Simulation summary

BaMg₂O₃(100) (No. 71), slab thickness = 3.5 Å / DFT (LDA) / VBM depth below vacuum: 4.62 eV
Al₂In₄N₃P₃ (No. 8), substitutional sulfur on the phosphorus site (S_{P}) (next to 2 Al and 2 In), 1 in every 9 substituted / DFT (r2SCAN) / energy of substitution: -1.38 eV
stannite Cu₂GeHgS₄ (No. 121) / hybrid DFT (HSE06) / calculated largest energy gap near the Fermi level: 1.182 eV / calculated gap between the highest occupied and lowest unoccupied levels: 1.182 eV; vs lab value: Cu2GeHgS4 (high-temperature orthorhombic, Pmn21): band gap = 1.6 eV
TaCo2NiSi5 (P3m1) / DFT (r2SCAN) / density of states within about 0.2 eV of the Fermi energy: 0.194 states/eV per atom